crystal & system & theory & remark & thermochemical threshold Eth(0 K) [eV] \\
\hline
ion-pair production in the gas phase (e + GeH2(CO) → GeH(CO)⁺ + H⁻ + e) & - & B2GP-PLYP-D3(BJ)//ωB97X-D3(BJ) & not checked against measurements & 9.82 \\
gas-phase electron-impact dissociative ionization GaCl(PH3) + e⁻ → PH3⁺ + GaCl + 2e⁻ & - & ωB97M-V//ωB97X-D3(BJ) & not checked against measurements & 9.96 \\
gas-phase dissociative ionization e⁻ + Ir(Me-amd)(CO)2 → Ir(CO)2 + Me-amd⁺ (rearranged) + 2 e⁻ & Me-amd: N,N'-dimethylacetamidinato & ωB97M-V//ωB97X-D3(BJ) & not checked against measurements & 12.36 \\
gas-phase reaction e + Ge2H6 → GeH2(GeH3) + H⁺ + 2e & - & ωB97M-V//ωB97X-D3(BJ) & not checked against measurements & 16.91 \\
the gas-phase dissociative ionization e⁻ + YI3 → YI2 + I⁺ + 2 e⁻ & - & B2GP-PLYP-D3(BJ)//ωB97X-D3(BJ) & not checked against measurements; includes a large, rough spin-orbit shift & 14.11 \\
gas-phase dissociative ionization e⁻ + Si(CH2tBu)(OMe)3 → Si(CH2tBu)(OMe)2 + OCH3⁺ (rearranged) + 2 e⁻ & - & PBE0-D3(BJ)//ωB97X-D3(BJ) & not checked against measurements & 12.30 \\
gas-phase dissociative electron attachment e⁻ + tBu-amd → CH3CNC(CH3)3⁻ + NtBu & parent molecule: the neutral radical of the N,N'-di-tert-butylacetamidinato ligand & ωB97M-V//ωB97X-D3(BJ) & not checked against measurements & 2.49 \\
gas-phase dissociative ionization e⁻ + AlEtCl → AlEt + Cl⁺ + 2 e⁻ & - & CCSD(T)//ωB97X-D3(BJ) & not checked against measurements & 16.51 \\
gas-phase dissociative ionization e⁻ + AlCl2(NHMe) → AlCl2⁺ + NHMe + 2 e⁻ & - & CCSD(T)//ωB97X-D3(BJ) & not checked against measurements & 12.14 \\
dissociative electron capture by gaseous AsOCl3 to give AsCl3⁻ and atomic oxygen & - & B2GP-PLYP-D3(BJ)//ωB97X-D3(BJ) & not checked against measurements & 1.20 \\
Fe(CO)4⁺ + I + 2e⁻ channel in electron ionization of gaseous FeI(CO)4 & - & B2GP-PLYP-D3(BJ)//ωB97X-D3(BJ) & not checked against measurements; a ground state's spin is unsure & 9.92 \\
dissociative ionization of gaseous AgH by electron impact to give Ag + H⁺ + 2 e⁻ & - & ωB97M-V//ωB97X-D3(BJ) & not checked against measurements & 15.82 \\
gas-phase dissociative ionization e⁻ + Mo(NtBu)(NH2)2 → Mo(NtBu)(NH2) + NH2⁺ + 2 e⁻ & - & r²SCAN-D4//ωB97X-D3(BJ) & not checked against measurements; a ground state's spin is unsure & 14.29 \\
gas-phase ion-pair formation e⁻ + BCl2(NHMe) → BCl(NHMe)⁺ + Cl⁻ + e⁻ & - & CCSD(T)//ωB97X-D3(BJ) & not checked against measurements & 8.27 \\
gas-phase dissociative ionization e⁻ + Zr(OtBu)2 → Zr(OtBu) + OtBu⁺ (rearranged) + 2 e⁻ & - & r²SCAN-D4//ωB97X-D3(BJ) & not checked against measurements & 10.93 \\
gas-phase reaction e + MoSCl4 → MoCl4 + S⁺ + 2e & - & ωB97M-V//ωB97X-D3(BJ) & not checked against measurements; unsure, as CCSD(T) disagrees & 12.81 \\
BBr2 + H⁻ channel of DEA to gaseous BHBr2 & - & PBE0-D3(BJ)//ωB97X-D3(BJ) & not checked against measurements & 3.64 \\
dissociative electron capture by gaseous MnH(CO)5 to give Mn(CO)5⁻ and atomic hydrogen & - & B2GP-PLYP-D3(BJ)//ωB97X-D3(BJ) & not checked against measurements; the double hybrid and the other functionals disagree & -1.13 \\
ZnH⁺ + Cl + 2e⁻ channel in electron ionization of gaseous ZnHCl & - & CCSD(T)//ωB97X-D3(BJ) & not checked against measurements & 12.51 \\
gas-phase dipolar dissociation e⁻ + MnCl(CO)5 → MnCl(CO)4⁻ + CO⁺ + e⁻ & - & ωB97M-V//ωB97X-D3(BJ) & not checked against measurements & 13.19 \\
formation of the loosely bound complex N2H⁻ and a free N atom by DEA to HN3 in the gas phase & parent molecule: hydrazoic acid & ωB97M-V//ωB97X-D3(BJ) & not checked against measurements & 3.26 \\
gas-phase dissociative electron attachment e⁻ + MoCp2F → MoCp2⁻ + F & - & ωB97M-V//ωB97X-D3(BJ) & not checked against measurements & 4.03 \\
gas-phase ion-pair formation e⁻ + acnac → CH3C(O)CHC(CH3)NCH2⁺ + H⁻ + e⁻ & parent molecule: the neutral radical of the 4-methylamino-3-penten-2-onato ligand & CCSD(T)//ωB97X-D3(BJ) & not checked against measurements & 9.33 \\
the gas-phase dissociative electron attachment e⁻ + TiH2Cl → TiHCl⁻ + H & - & PBE0-D3(BJ)//ωB97X-D3(BJ) & not checked against measurements; a ground state's spin is unsure & 1.39 \\